C (No. 227), Mo_C defect, 1×10²⁰ cm⁻³ defects in the +2 charge state, Mo displaced from the lattice site on relaxation, without phonon–carrier scattering; r²SCAN + T-matrix and Boltzmann transport (remark: this method missed its lab check on dopants that give free carriers); lattice thermal conductivity at 300 K (with only the defect's mass change): 553 W/(m K); lattice thermal conductivity at 300 K (with only the defect's force-constant change): 696 W/(m K)
short-circuited metal-insulator-metal stack (metal: Rh(111), insulator: wurtzite Zn0.67Mg0.33O(0001)), MFM stack with abrupt interfaces, single-domain FE of 8 cation layers, lower-fraction cation in ordered zigzag chains, FCC rhodium strained to the FE lattice; LDA on r²SCAN+rVV10 geometries (remark: not checked against measurements; a band edge is near the Fermi level in r2SCAN+rVV10, so carriers may spill into the film); out-of-plane electric field in the film (negative if it opposes the polarization): 3.1 MV/cm
gas-phase reaction TiCpH3 → TiCpH2 + H; ωB97M-V//PBE0-D3(BJ) (remark: not checked against measurements); Gibbs energy of reaction at 700 K and 1 bar: 143 kJ/mol
A-La2O3, Zr_La-Va_O complex, charge 0, spin 1/2, on the O site with 4 La at a mean 2.39 Å, about Cs symmetry, nucleus: Zr with 4 O at 2.06 to 2.24 Å, part of the defect and with the most spin; r²SCAN on HSE06 geometries (remark: hardly checked against measurements for such a metal; this charge is never the stable one; the isotropic part is numerically unsure by about 3 MHz; the isotropic part lacks core polarization; in a test radical the isotropic part was over 25% off the all-electron value); isotropic ⁹¹Zr hyperfine coupling a: 77.7 MHz
aqueous cleavage of the Si-As bond of SiH2(OH)-AsH2 (a cluster model of arsenic-doped silicon) by HF2⁻ with NH4⁺, with 3 extra water molecules treated explicitly, 1 mol L⁻¹ preassembled etchant, via an associative pathway; LC-ωPBE-D3(BJ)/SMD//B3LYP-D4 (remark: this method missed its lab check); Gibbs energy of the reactant complex relative to the separated reactants (25 °C): 22.8 kJ/mol; Gibbs energy of the first transition state relative to the separated reactants (Si-F forms and H transfer, 25 °C): 50.7 kJ/mol; Gibbs energy of the intermediate relative to the separated reactants (adduct, 25 °C): 40.2 kJ/mol; Gibbs energy of the product complex relative to the separated reactants (25 °C): -66.7 kJ/mol
interstitial Pb atom in amorphous hydrogenated silicon nitride, a-SiN:H, containing 20 at.% H, ground-state site in each structural model, averaged over models; PBEsol on r²SCAN geometries (remark: not checked against measurements; the glass is a bond-switching model; the guest binds to a flaw of the glass in some cells; inside a band); transition level above valence band (+4/+2): -0.42 eV
adsorbate-free W(110), C atom (bonded to 3 H and Al) of intact adsorbed AlMe2Cl, surface concentration Γ = 0.88 nm⁻²; r²SCAN+rVV10 (remark: at best metastable, as a reacted form is lower); bond length C-H: 1.09 Å; bond length C-Al: 1.96 Å; height above the adsorbate-free surface's top heavy atom: 3.8 Å
protonolysis of SiCl(CH3)2(N(CH3)2) by HCl in the gas phase, yielding SiCl2(CH3)(N(CH3)2) and CH4; ωB97M-V//ωB97X-D3(BJ); Eckart tunneling factor at the highest transition state (100 °C): 1.1; Eckart tunneling factor at the highest transition state (200 °C): 1; Eckart tunneling factor at the highest transition state (300 °C): 1; Eckart tunneling factor at the highest transition state (400 °C): 1
atomic tungsten adsorbed on suspended monolayer 2H-WS2 subjected to 4% equibiaxial tension; r²SCAN+rVV10 (remark: the adatom has sunk in, nearly as a split interstitial; the same atoms are lower as another defect; such values missed their lab check); transition level above valence band (+1/0): -0.12 eV; transition level below conduction band (+1/0): 1.14 eV; transition level relative to the vacuum level (+1/0): -5.81 eV; transition level above valence band (0/-1): 1.20 eV; transition level below conduction band (0/-1): -0.19 eV; transition level relative to the vacuum level (0/-1): -4.49 eV
perovskite SrZrO3:La,N (1 La_Sr + 1 N_O per 8 f.u.), 0 K clamped monodomain response, lowest-energy atomic arrangement found, zero-stress geometry in Pm, axes apc ≤ bpc ≤ cpc; LDA (remark: the same calculation in r2SCAN+rVV10 missed its lab check; the cell is polar, so this may be a frozen ferroelectric's response); mean static permittivity: 35.2; static permittivity along a: 34.3; static permittivity along b: 33.6; static permittivity along c: 37.8
monoclinic HfO2 (P21/c), interstitial Rh, charge +2, spin 1/2, about Ci symmetry, nucleus: Rh with 4 O at 2.00 to 2.01 Å and 2 Hf at 2.57 Å, part of the defect and with the most spin; DD-PBE0 on HSE06 geometries (remark: transition-metal guests' couplings missed their lab check; the orbital term is left out, and may be large); isotropic ¹⁰³Rh hyperfine coupling a: -100 MHz; axial ¹⁰³Rh hyperfine coupling b (A∥ = a + 2b): -19.4 MHz
CHC adsorbed on Al-terminated D023-ZrAl3(110); rev-vdW-DF2 (remark: this method missed its lab check); formation energy (against CH4(g) and H2(g)): 3.06 eV
Mg1 O1, C_O defect, M_tot = 3 μ_B at q = +1, M_tot = 2 μ_B at q = 0; HSE06 (remark: such energies were too low in their lab check); vertical emission energy if radiative (electron capture at charge +1): 2.87 eV; vertical photoionization energy (electron release from charge 0): 5.25 eV; vertical emission energy if radiative (hole capture at charge 0): 1.29 eV; vertical photoionization energy (hole release from charge +1): 3.67 eV
attack by H2O2, with retention of its O–O bond, that ruptures the Ti–O bond of a Ti(OH)2F-OTi(OH)3 cluster representing TiO2 in aqueous medium, 1 M etchant, 3 more waters treated explicitly, bond from the metal to the incoming group forms first; ωB97M-V/SMD//B3LYP-D4 (remark: this method missed its lab check; the change with temperature is unreliable; the metal has fewer neighbors than in many solids, so may react far more easily than its film; the metal may hold too few waters; ωB97M-V's barriers on metals are below measured ones; forms with a further bridge, which can be much lower, were left out); Gibbs energy barrier at 80 °C (largest rise from the reactants or any minimum reached first): 50.1 kJ/mol; log10 of the Eyring rate per bond in s⁻¹ (80 °C, 1 mol/L of etchant): 5.5
hydroxylated α-Al2O3(0001), with 15.3 bridging OH per nm², band of the bend of OH bonded to two Al (mixed with the Mo-O stretch of O bonded to Al and Mo; the 2nd highest in wavenumber of 4 such; one mode per cell) at the reacting site after the step O-H* + MoCl5 → O-MoCl4* + HCl, 1.4 nm² cell; r²SCAN+rVV10 (remark: not checked against measurements; the product may have lower forms); infrared intensity (per cell, field normal to the surface): 41 km/mol
4H-SiC (No. 186), S_C-Va_Si complex, at the h site of C and the k site of Si, spin moment 1 μB in charge state -1 and 0 μB in charge state -2; r²SCAN (remark: such energies were too low in their lab check); vertical emission energy if radiative (electron capture at charge -1): 0.37 eV; vertical photoionization energy (electron release from charge -2): 1.03 eV; vertical emission energy if radiative (hole capture at charge -2): 1.58 eV; vertical photoionization energy (hole release from charge -1): 2.24 eV